First-principles data

baddeleyite-type HfO2, interstitial B atom, charge 0, spin 1/2, about C1 symmetry, nucleus: Hf with 7 O at 2.06 to 2.36 Å and 1 B at 2.39 Å, 2.39 Å from the atom with the most spin by r²SCAN on HSE06 geometries (remark: hardly checked against measurements for such a metal; this charge is never the stable one; the orbital term is left out, and may be large; the isotropic part lacks core polarization) -> isotropic component of the ¹⁷⁷Hf hyperfine tensor -30.9 MHz, ¹⁷⁷Hf dipolar HFC A_dip (A∥ = A_iso + 2A_dip) -0.92 MHz